Crystal	Space group	Case	Theory	Remark	Result
manganese(II) oxide	R$\bar{3}$m, rhombohedral	neutral Mn vacancy (V$_\text{Mn}$), under -3.6% of biaxial strain in the (0001) plane, 28-atom cell, O-rich	LDA	doubtful: it includes the strain energy of another functional's geometry	ΔE$_{f}$ -3.2 eV
ZnMg$_{3}$Ca$_{2}$	P6$_{3}$/mmc, hexagonal	neutral N interstitial (N$_\text{i}$), 36-atom cell	PBEsol	-	mean density of states in a window of roughly ±0.4 eV centred on E$_{F}$ 0.578 states/eV per atom
Ag$_{7}$Pd$_{2}$	P$\bar{6}$2m, hexagonal	substitutional Cd impurity at the Ag site (Cd$_\text{Ag}$) (13-fold site), 1 in 21	HSE06	-	mean density of states in a window of roughly ±0.4 eV centred on E$_{F}$ 0.250 states/eV per atom
Al$_{4}$GaAg$_{2}$	R$\bar{3}$m, rhombohedral	(11$\bar{2}$0) surface, 6.0 Å film	MS-PBEl	-	calculated bandgap 0.0 eV